Calculated properties

Task: estimate the r2SCAN meta-GGA result for Be(Nb)× in Be-Nb compound Be12Nb [I4/mmm, No. 139] (52-site supercell).
Answer: electronic DOS in a window of about ±0.4 eV centered on the Fermi energy 0.165 states/eV per atom

Task: estimate the DFT-LDA result for Pt(Pd) in Y-Pd-Au-Al compound Y2PdAu3Al4 [P-4m2, No. 115] (substituted fraction x = 1/4).
Answer: electronic DOS in a window of about ±0.4 eV centered on the Fermi energy 0.487 states/eV per atom

Task: estimate the DFT (PBEsol) result for In substituting for Si in GdFeSi [P4/nmm] (1 in 8).
Answer: electronic DOS in a window of about ±0.4 eV centered on the Fermi energy 0.950 states/eV per atom, spin polarization near EF -5.93 %, net spin magnetic moment per cell 59.29 μ_B and maximum local spin moment 7.066 μ_B

Q: What does r2SCAN meta-GGA give for the La-Pt-Al-Sn compound La2Pt3Al4Sn [P-4m2, No. 115]?
A: The electronic DOS in a window of about ±0.4 eV centered on the Fermi energy is 0.546 states/eV per atom.

Task: estimate the DFT (PBEsol) result for CaRhFeAsP [C2].
Answer: electronic DOS in a window of about ±0.4 eV centered on the Fermi energy 0.586 states/eV per atom and energy of mixing ΔE_mix (reference states: CaRhFeP2 and CaRhFeAs2, both in space group I-4m2) -1.400 meV atom⁻¹

Task: estimate the DFT-LDA result for Zr4CuSe4S4 [F-43m, No. 216].
Answer: electronic DOS in a window of about ±0.4 eV centered on the Fermi energy 0.315 states/eV per atom

Q: What does r2SCAN meta-GGA give for WCr4 [I4/m]?
A: The electronic DOS in a window of about ±0.4 eV centered on the Fermi energy is 0.659 states/eV per atom.

Q: What does DFT-LDA give for the Y-Au-Zn-Ga compound Y3AuZn2Ga3 [P-62m, No. 189]?
A: The electronic DOS in a window of about ±0.4 eV centered on the Fermi energy is 0.474 states/eV per atom.